{"formula": "AuCuGa", "sg": "P3m1", "xc": "HSE06 hybrid DFT", "near-Fermi-level density of states (DOS, window half-width ≈ 0.2 eV) [states/eV per atom]": 0.239, "Fermi velocity averaged over the Fermi surface [10⁵ m/s]": 10.89}